hexagonal PbLiF$_3$ [P6$_3$mc, No. 186] by r2SCAN+rVV10 -> heat of formation -2.8 eV/atom
triclinic V$_2$MnNiO$_6$ [P1, No. 1] by r2SCAN+U -> total magnetic moment per atom 0.0 μB per atom
Cs3SbS3 [P213] by the Bethe-Salpeter equation (on r2SCAN's bands) -> S$_1$ exciton binding energy (BSE) 1.280 eV, energy of the first bright exciton relative to the lowest singlet exciton 47 meV, E(first non-dark singlet) − E(S$_1$) 47 meV, total oscillator strength density of the lowest-lying bright exciton 0.33 per nm³, oscillator strength of the first bright exciton along its strongest polarization direction 0.3 per nm³, singlet–triplet exchange splitting of the lowest exciton 320.6 meV
MnSbO4 [I41/a] by HSE06+D3 -> heat of formation -1.7 eV/atom
Li5Co3O8 [F222] by r2SCAN+U -> cell volume per atom 8 Å^3/atom
Rb2Mn2OSe2 [I4/mmm] by r²SCAN -> volumetric mass density 4.66 g/cm^3, energy relative to the most stable decomposition products 123 meV per atom, E$_{coh}$ per atom 3.61 eV/atom
orthorhombic HfMgRbF$_7$ [Cmcm, No. 63] by r²SCAN -> heat of formation -3.8 eV/atom
SrCrO2 [Amm2] by r²SCAN -> maximum magnetic moment on an individual atom 2.76 μB, magnetisation μ$_{0M}$ 0.00 T, energy change from FM to the most stable non-FM ordering -282 meV per magnetic atom